According to GGA-PBEsol, Zr4BNS2 in P-3m1 has a formation energy of -1.59 eV/atom.